Relaxed structures from a DFT study of interstitial Mn at the Frank partial of interstitial type in Si (Fd-3m)

They can include metastable forms and reference structures, such as a clean host or a free molecule. Learned potentials proposed many of the starting structures, and made any amorphous part.

The defect in the dipole's cell (MnSi624, charge +1, net moment 4 μB), relaxed in r2SCAN:
625
Lattice="20.0514 -20.3168 -0.0005 20.2121 20.3168 -0.0013 0 0 15.3992" pbc="T T T"
Si 25.358 -12.4 0.019
Si 18.646 -9.763 0.017
Si 14.131 -9.141 0.002
Si 20.893 -9.022 0.038
Si 14.14 -6.755 0.041
Si 25.566 6.805 0.031
Si 18.801 9.021 0.038
Si 25.582 9.197 -0.002
Si 21.049 9.772 0.016
Si 14.339 12.394 0.019
Si 25.372 -10.058 0.057
Si 27.657 -9.535 0.1
Si 27.652 -7.155 0.114
Si 20.909 -6.675 0.077
Si 29.921 -6.594 0.123
Si 23.185 -6.004 0.097
Si 16.374 -5.891 0.066
Si 23.211 -3.637 0.135
Si 16.384 -3.513 0.117
Si 11.8 -2.807 0.119
Si 18.661 -2.737 0.126
Si 21.04 2.75 0.125
Si 27.974 3.054 0.1
Si 23.319 3.535 0.112
Si 16.455 3.604 0.138
Si 23.336 5.917 0.064
Si 16.499 5.979 0.098
Si 9.78 6.556 0.131
Si 18.778 6.67 0.077
Si 12.045 7.135 0.118
Si 12.042 9.515 0.1
Si 14.325 10.051 0.057
Si 29.944 -4.206 0.152
Si 25.49 -2.961 0.156
Si 18.709 -0.365 0.19
Si 20.984 0.378 0.188
Si 14.168 2.894 0.166
Si 9.759 4.161 0.176
Si 25.415 -0.563 0.266
Si 14.175 0.474 0.278
Si 11.914 -0.293 0.425
Si 27.679 -0.004 0.404
Si 8.297 -1.334 1.472
Si 31.307 1.364 1.475
Si 6.009 -1.133 1.597
Si 33.625 1.16 1.635
Si 35.831 -1.935 1.742
Si 33.713 -1.108 1.662
Si 5.949 1.127 1.655
Si 3.838 1.956 1.74
Si 37.803 1.982 1.737
Si 22.083 18.351 1.733
Si 19.739 -19.146 1.753
Si 17.563 -15.993 1.838
Si 6.384 -4.76 1.84
Si 8.503 -3.629 1.84
Si 31.21 3.708 1.817
Si 33.337 4.812 1.84
Si 22.128 16.01 1.835
Si 19.936 19.16 1.752
Si 24.119 -16.063 1.87
Si 19.758 -15.204 1.856
Si 26.443 -13.256 1.944
Si 13.094 -13.179 1.867
Si 19.754 -12.874 1.898
Si 15.277 -12.218 1.889
Si 21.989 -12.151 1.92
Si 15.279 -9.861 1.925
Si 10.818 -9.551 1.891
Si 17.507 -9.014 1.947
Si 10.858 -7.177 1.888
Si 33.331 -4.743 1.898
Si 35.62 -4.24 1.87
Mn 28.686 1.521 1.907
Si 6.363 4.736 1.898
Si 28.863 7.258 1.883
Si 22.198 9.035 1.944
Si 28.891 9.629 1.891
Si 24.424 9.897 1.922
Si 17.707 12.154 1.919
Si 24.431 12.254 1.885
Si 19.94 12.885 1.896
Si 13.255 13.248 1.944
Si 26.614 13.232 1.865
Si 19.935 15.216 1.854
Si 28.742 -10.45 2.03
Si 22.007 -9.817 1.96
Si 24.283 -9.199 1.985
Si 31.006 -7.512 2.039
Si 24.297 -6.839 2.02
Si 17.519 -6.653 1.988
Si 26.58 -6.236 2.046
Si 12.981 -6.021 1.971
Si 19.781 -5.884 2.007
Si 12.968 -3.587 2.035
Si 19.809 -3.52 2.048
Si 15.229 -2.733 2.049
Si 24.481 2.75 2.037
Si 19.887 3.53 2.046
Si 26.72 3.696 2.018
Si 19.92 5.894 2.005
Si 26.731 6.12 1.973
Si 13.112 6.203 2.046
Si 22.182 6.672 1.984
Si 15.392 6.824 2.02
Si 8.696 7.489 2.041
Si 15.413 9.187 1.985
Si 17.687 9.818 1.96
Si 10.959 10.428 2.03
Si 26.598 -3.834 2.081
Si 28.899 -3.291 2.135
Si 22.097 -2.795 2.065
Si 22.116 -0.414 2.123
Si 17.571 0.423 2.123
Si 17.599 2.799 2.066
Si 10.794 3.155 2.135
Si 13.073 3.798 2.082
Si 15.304 -0.339 2.176
Si 24.383 0.346 2.172
Si 10.877 0.719 2.425
Si 28.835 -0.921 2.546
Si 8.824 -0.066 3.334
Si 30.859 0.049 3.37
Si 5.032 -1.923 3.544
Si 32.552 -1.606 3.593
Si 2.876 -1.157 3.648
Si 36.794 1.172 3.648
Si 7.15 1.597 3.574
Si 34.637 1.952 3.564
Si 20.752 -18.343 3.682
Si 36.836 -1.141 3.667
Si 2.838 1.155 3.664
Si 18.923 18.356 3.68
Si 20.832 -16.002 3.776
Si 23.049 -15.266 3.798
Si 16.477 -15.221 3.771
Si 23.079 -12.953 3.842
Si 16.437 -12.9 3.811
Si 18.649 -12.097 3.828
Si 11.966 -10.205 3.818
Si 9.708 -6.528 3.804
Si 5.18 -4.211 3.756
Si 9.726 -4.14 3.789
Si 32.249 -3.892 3.821
Si 7.447 3.88 3.82
Si 30.007 4.234 3.779
Si 34.52 4.244 3.76
Si 30.014 6.616 3.801
Si 32.146 7.753 3.798
Si 27.741 10.269 3.819
Si 21.052 12.113 3.825
Si 27.784 12.631 3.797
Si 23.263 12.924 3.807
Si 16.615 12.959 3.84
Si 23.224 15.246 3.766
Si 16.642 15.274 3.796
Si 18.857 16.013 3.775
Si 25.359 -12.4 3.87
Si 25.373 -10.059 3.908
Si 18.651 -9.757 3.869
Si 14.126 -9.15 3.854
Si 20.899 -9.013 3.889
Si 14.137 -6.761 3.893
Si 20.92 -6.663 3.928
Si 23.199 -5.982 3.948
Si 16.372 -5.894 3.917
Si 23.336 5.916 3.911
Si 16.499 5.979 3.948
Si 18.778 6.67 3.927
Si 25.563 6.814 3.897
Si 18.801 9.021 3.887
Si 25.58 9.203 3.856
Si 21.048 9.772 3.866
Si 14.325 10.051 3.908
Si 14.339 12.394 3.871
Si 27.658 -9.535 3.953
Si 27.655 -7.155 3.97
Si 29.926 -6.599 3.988
Si 29.945 -4.214 4.045
Si 23.236 -3.606 3.988
Si 16.382 -3.515 3.967
Si 25.523 -2.908 4.016
Si 11.8 -2.807 3.97
Si 18.66 -2.738 3.977
Si 18.708 -0.366 4.04
Si 20.983 0.377 4.041
Si 21.042 2.75 3.973
Si 14.168 2.893 4.016
Si 27.929 2.922 3.952
Si 23.323 3.532 3.957
Si 16.455 3.604 3.988
Si 9.76 4.161 4.026
Si 9.78 6.556 3.981
Si 12.045 7.135 3.968
Si 12.042 9.515 3.952
Si 25.505 -0.486 4.118
Si 14.175 0.474 4.128
Si 11.914 -0.293 4.276
Si 27.778 0.227 4.289
Si 8.296 -1.334 5.322
Si 31.386 1.354 5.341
Si 6.009 -1.133 5.447
Si 33.74 -1.113 5.522
Si 5.949 1.128 5.505
Si 33.674 1.149 5.468
Si 19.736 -19.146 5.601
Si 35.848 -1.948 5.596
Si 3.838 1.956 5.59
Si 37.801 1.983 5.585
Si 22.082 18.352 5.582
Si 19.934 19.16 5.602
Si 24.119 -16.063 5.72
Si 17.565 -15.993 5.69
Si 19.76 -15.203 5.706
Si 13.089 -13.196 5.721
Si 19.757 -12.872 5.748
Si 15.272 -12.224 5.74
Si 10.813 -9.561 5.742
Si 10.856 -7.184 5.738
Si 6.384 -4.758 5.691
Si 35.626 -4.248 5.721
Si 8.502 -3.628 5.69
Si 31.196 3.658 5.686
Si 6.363 4.736 5.748
Si 33.314 4.794 5.691
Si 28.848 7.228 5.737
Si 28.89 9.608 5.74
Si 24.43 12.257 5.738
Si 19.94 12.884 5.746
Si 26.612 13.234 5.717
Si 19.935 15.216 5.704
Si 22.128 16.011 5.684
Si 26.444 -13.257 5.794
Si 21.992 -12.146 5.769
Si 15.277 -9.867 5.776
Si 22.012 -9.812 5.811
Si 24.288 -9.188 5.835
Si 17.505 -9.015 5.797
Si 17.519 -6.654 5.838
Si 12.979 -6.024 5.821
Si 33.333 -4.74 5.752
Si 26.73 6.054 5.81
Si 22.183 6.67 5.834
Si 22.197 9.033 5.794
Si 15.413 9.187 5.835
Si 17.687 9.818 5.809
Si 24.421 9.901 5.777
Si 17.706 12.154 5.768
Si 13.255 13.251 5.797
Si 28.743 -10.45 5.881
Si 31.008 -7.515 5.899
Si 24.308 -6.825 5.87
Si 26.589 -6.212 5.895
Si 19.782 -5.883 5.856
Si 26.623 -3.803 5.932
Si 12.967 -3.589 5.885
Si 19.811 -3.52 5.898
Si 22.099 -2.793 5.916
Si 15.228 -2.734 5.899
Si 24.47 2.739 5.888
Si 17.6 2.798 5.915
Si 19.889 3.53 5.895
Si 26.728 3.605 5.892
Si 13.074 3.797 5.932
Si 19.921 5.894 5.854
Si 13.112 6.203 5.896
Si 15.392 6.824 5.87
Si 8.697 7.489 5.891
Si 10.96 10.427 5.884
Si 28.903 -3.168 5.984
Si 22.125 -0.416 5.97
Si 15.304 -0.34 6.026
Si 24.393 0.344 6.021
Si 17.57 0.422 5.973
Si 10.794 3.155 5.985
Si 28.831 -0.726 6.301
Si 10.876 0.719 6.275
Si 8.823 -0.064 7.185
Si 30.87 0.079 7.206
Si 5.03 -1.921 7.394
Si 32.538 -1.589 7.439
Si 7.147 1.597 7.426
Si 34.648 1.944 7.414
Si 20.749 -18.342 7.532
Si 2.874 -1.156 7.498
Si 36.841 -1.142 7.521
Si 2.836 1.156 7.514
Si 36.802 1.172 7.504
Si 18.927 18.354 7.533
Si 20.834 -16.001 7.626
Si 23.05 -15.265 7.648
Si 16.471 -15.223 7.618
Si 5.178 -4.209 7.606
Si 9.726 -4.142 7.638
Si 29.971 4.177 7.633
Si 34.514 4.236 7.607
Si 32.128 7.731 7.646
Si 27.785 12.624 7.644
Si 23.223 15.248 7.616
Si 16.645 15.27 7.649
Si 18.859 16.012 7.625
Si 23.081 -12.952 7.691
Si 16.436 -12.902 7.66
Si 25.36 -12.397 7.719
Si 18.649 -12.097 7.677
Si 11.959 -10.222 7.667
Si 18.652 -9.757 7.718
Si 14.12 -9.158 7.703
Si 20.9 -9.011 7.738
Si 14.135 -6.767 7.742
Si 9.707 -6.531 7.652
Si 32.248 -3.877 7.671
Si 7.446 3.88 7.67
Si 29.995 6.569 7.651
Si 25.569 6.788 7.737
Si 18.801 9.02 7.737
Si 25.585 9.184 7.698
Si 21.048 9.771 7.716
Si 27.741 10.26 7.665
Si 21.051 12.112 7.675
Si 14.34 12.395 7.722
Si 23.26 12.927 7.658
Si 16.617 12.956 7.692
Si 25.375 -10.054 7.757
Si 27.66 -9.528 7.801
Si 27.656 -7.147 7.817
Si 20.923 -6.661 7.777
Si 29.92 -6.568 7.83
Si 23.202 -5.975 7.797
Si 16.37 -5.897 7.766
Si 23.243 -3.599 7.837
Si 16.382 -3.517 7.816
Si 11.799 -2.808 7.819
Si 18.66 -2.739 7.826
Si 21.043 2.749 7.823
Si 27.91 2.822 7.819
Si 23.323 3.531 7.813
Si 16.456 3.603 7.838
Si 23.335 5.912 7.761
Si 16.5 5.978 7.798
Si 9.78 6.555 7.831
Si 18.778 6.669 7.776
Si 12.045 7.133 7.819
Si 12.044 9.512 7.803
Si 14.325 10.051 7.758
Si 29.938 -4.17 7.875
Si 25.53 -2.893 7.864
Si 18.711 -0.367 7.888
Si 20.987 0.376 7.887
Si 14.169 2.893 7.866
Si 9.759 4.16 7.876
Si 25.521 -0.47 7.975
Si 14.174 0.473 7.978
Si 11.913 -0.294 8.125
Si 27.779 0.302 8.133
Si 8.296 -1.334 9.171
Si 31.384 1.359 9.19
Si 6.008 -1.133 9.297
Si 33.67 1.15 9.316
Si 35.841 -1.946 9.446
Si 33.732 -1.112 9.371
Si 5.945 1.128 9.356
Si 3.833 1.955 9.442
Si 37.804 1.982 9.441
Si 22.082 18.352 9.434
Si 19.739 -19.146 9.455
Si 17.564 -15.993 9.537
Si 6.383 -4.758 9.539
Si 8.501 -3.628 9.539
Si 31.195 3.66 9.535
Si 33.312 4.793 9.539
Si 22.128 16.011 9.536
Si 19.935 19.16 9.454
Si 24.119 -16.063 9.569
Si 19.758 -15.203 9.554
Si 26.444 -13.256 9.643
Si 13.087 -13.198 9.566
Si 19.758 -12.872 9.597
Si 15.269 -12.225 9.587
Si 21.992 -12.146 9.618
Si 15.276 -9.868 9.624
Si 10.811 -9.564 9.589
Si 17.505 -9.016 9.645
Si 10.856 -7.186 9.586
Si 33.332 -4.735 9.598
Si 35.625 -4.247 9.57
Si 6.363 4.736 9.598
Si 28.843 7.223 9.583
Si 22.198 9.031 9.643
Si 28.889 9.603 9.587
Si 24.424 9.894 9.618
Si 17.707 12.153 9.619
Si 24.431 12.252 9.583
Si 19.94 12.884 9.597
Si 26.611 13.234 9.562
Si 13.254 13.255 9.645
Si 19.935 15.215 9.554
Si 28.743 -10.449 9.728
Si 22.012 -9.812 9.659
Si 24.288 -9.188 9.683
Si 31.005 -7.507 9.735
Si 24.308 -6.825 9.718
Si 17.519 -6.655 9.686
Si 26.588 -6.211 9.743
Si 12.978 -6.026 9.669
Si 19.782 -5.883 9.705
Si 12.966 -3.59 9.734
Si 19.812 -3.52 9.746
Si 15.227 -2.735 9.748
Si 24.475 2.745 9.746
Si 19.891 3.529 9.746
Si 26.733 3.611 9.729
Si 19.922 5.893 9.704
Si 26.726 6.052 9.667
Si 13.113 6.201 9.746
Si 22.184 6.668 9.685
Si 15.392 6.824 9.72
Si 8.697 7.49 9.74
Si 15.414 9.187 9.685
Si 17.688 9.818 9.66
Si 10.958 10.432 9.728
Si 26.624 -3.803 9.777
Si 28.901 -3.16 9.832
Si 22.099 -2.791 9.764
Si 22.124 -0.414 9.82
Si 17.57 0.422 9.82
Si 17.601 2.798 9.765
Si 10.794 3.154 9.835
Si 13.074 3.796 9.781
Si 15.304 -0.34 9.874
Si 24.389 0.348 9.869
Si 28.814 -0.718 10.13
Si 10.876 0.719 10.125
Si 8.823 -0.065 11.033
Si 30.854 0.086 11.051
Si 5.031 -1.922 11.244
Si 32.525 -1.584 11.287
Si 2.875 -1.156 11.349
Si 7.149 1.597 11.274
Si 34.641 1.945 11.264
Si 20.744 -18.343 11.389
Si 36.836 -1.142 11.371
Si 2.833 1.156 11.368
Si 36.796 1.172 11.355
Si 18.922 18.355 11.384
Si 20.832 -16.002 11.475
Si 23.049 -15.266 11.496
Si 16.472 -15.223 11.466
Si 23.079 -12.953 11.54
Si 16.437 -12.901 11.506
Si 18.649 -12.098 11.525
Si 11.959 -10.219 11.514
Si 9.707 -6.529 11.499
Si 5.179 -4.211 11.455
Si 9.726 -4.141 11.486
Si 32.248 -3.875 11.519
Si 7.446 3.88 11.519
Si 29.972 4.181 11.479
Si 34.517 4.238 11.453
Si 29.995 6.574 11.497
Si 32.129 7.734 11.492
Si 25.582 9.193 11.547
Si 27.739 10.267 11.508
Si 21.052 12.112 11.525
Si 27.784 12.629 11.49
Si 23.263 12.924 11.505
Si 16.616 12.957 11.541
Si 23.224 15.245 11.465
Si 16.644 15.271 11.497
Si 18.858 16.012 11.475
Si 25.359 -12.399 11.568
Si 25.373 -10.057 11.605
Si 18.651 -9.758 11.566
Si 27.658 -9.532 11.649
Si 14.12 -9.157 11.551
Si 20.899 -9.013 11.587
Si 14.135 -6.766 11.59
Si 20.921 -6.663 11.626
Si 23.2 -5.979 11.646
Si 16.369 -5.897 11.614
Si 23.336 5.912 11.615
Si 16.5 5.978 11.648
Si 18.779 6.669 11.626
Si 25.565 6.801 11.584
Si 18.802 9.02 11.588
Si 12.042 9.515 11.649
Si 21.049 9.771 11.565
Si 14.325 10.052 11.607
Si 14.339 12.395 11.569
Si 27.654 -7.152 11.662
Si 29.92 -6.58 11.672
Si 29.941 -4.189 11.709
Si 23.239 -3.603 11.685
Si 16.381 -3.517 11.665
Si 25.525 -2.899 11.709
Si 11.799 -2.807 11.668
Si 18.658 -2.739 11.674
Si 18.707 -0.367 11.737
Si 20.98 0.376 11.734
Si 21.044 2.749 11.677
Si 27.909 2.824 11.662
Si 14.169 2.893 11.715
Si 23.326 3.529 11.668
Si 16.456 3.603 11.687
Si 9.759 4.16 11.725
Si 9.78 6.556 11.68
Si 12.045 7.135 11.667
Si 25.512 -0.478 11.819
Si 14.175 0.473 11.827
Si 11.914 -0.293 11.974
Si 27.766 0.295 11.974
Si 8.297 -1.334 13.021
Si 31.366 1.369 13.043
Si 6.01 -1.133 13.147
Si 33.721 -1.109 13.218
Si 5.949 1.127 13.204
Si 33.653 1.154 13.165
Si 19.727 -19.147 13.311
Si 35.832 -1.944 13.295
Si 3.839 1.956 13.29
Si 37.787 1.981 13.298
Si 22.082 18.351 13.283
Si 19.934 19.16 13.303
Si 24.118 -16.063 13.419
Si 17.563 -15.993 13.385
Si 19.758 -15.204 13.404
Si 13.093 -13.189 13.41
Si 19.755 -12.874 13.446
Si 15.275 -12.222 13.434
Si 10.813 -9.556 13.436
Si 10.856 -7.18 13.434
Si 6.384 -4.759 13.389
Si 33.332 -4.738 13.444
Si 35.624 -4.246 13.419
Si 8.503 -3.628 13.388
Si 31.2 3.68 13.381
Si 6.363 4.736 13.447
Si 33.319 4.801 13.384
Si 28.846 7.244 13.425
Si 28.887 9.618 13.43
Si 24.431 12.255 13.434
Si 19.94 12.884 13.446
Si 26.613 13.233 13.412
Si 19.934 15.216 13.404
Si 22.128 16.01 13.385
Si 26.443 -13.256 13.493
Si 21.99 -12.149 13.468
Si 15.278 -9.865 13.472
Si 22.008 -9.815 13.509
Si 24.285 -9.194 13.532
Si 17.505 -9.016 13.494
Si 17.518 -6.655 13.535
Si 12.98 -6.023 13.518
Si 26.727 6.069 13.509
Si 22.183 6.671 13.534
Si 22.198 9.034 13.493
Si 15.413 9.187 13.534
Si 17.687 9.819 13.51
Si 24.423 9.898 13.469
Si 17.706 12.155 13.469
Si 13.253 13.252 13.493
Si 28.742 -10.45 13.578
Si 31.005 -7.513 13.581
Si 24.302 -6.833 13.566
Si 26.584 -6.224 13.59
Si 19.779 -5.886 13.554
Si 26.616 -3.82 13.619
Si 12.967 -3.588 13.583
Si 19.807 -3.522 13.595
Si 22.093 -2.798 13.611
Si 15.229 -2.734 13.598
Si 24.48 2.739 13.604
Si 17.599 2.798 13.615
Si 19.888 3.53 13.595
Si 26.735 3.631 13.561
Si 13.074 3.797 13.631
Si 19.921 5.894 13.555
Si 13.112 6.203 13.595
Si 15.392 6.824 13.569
Si 8.696 7.489 13.59
Si 10.959 10.428 13.577
Si 28.905 -3.204 13.662
Si 22.11 -0.419 13.666
Si 15.304 -0.339 13.725
Si 24.373 0.336 13.708
Si 17.571 0.422 13.671
Si 10.794 3.155 13.684
Si 28.82 -0.781 13.942
Si 10.877 0.719 13.974
Si 8.824 -0.066 14.884
Si 30.833 0.061 14.883
Si 5.032 -1.923 15.094
Si 32.518 -1.593 15.135
Si 7.15 1.597 15.124
Si 34.61 1.948 15.122
Si 20.752 -18.343 15.233
Si 2.877 -1.157 15.198
Si 36.834 -1.141 15.217
Si 2.838 1.155 15.214
Si 36.773 1.172 15.216
Si 18.922 18.356 15.232
Si 20.832 -16.001 15.325
Si 23.049 -15.266 15.347
Si 16.475 -15.224 15.316
Si 5.18 -4.211 15.305
Si 9.727 -4.141 15.336
Si 34.518 4.243 15.3
Si 30.021 4.318 15.318
Si 30.034 6.669 15.34
Si 32.162 7.779 15.339
Si 27.785 12.629 15.342
Si 23.224 15.246 15.315
Si 16.641 15.275 15.349
Si 18.857 16.013 15.325
Si 23.078 -12.953 15.39
Si 16.434 -12.902 15.357
Si 18.646 -12.101 15.375
Si 11.973 -10.188 15.364
Si 9.709 -6.529 15.35
Si 32.25 -3.885 15.369
Si 7.446 3.88 15.369
Si 27.742 10.266 15.361
Si 21.052 12.113 15.375
Si 23.263 12.925 15.356
Si 16.615 12.96 15.392
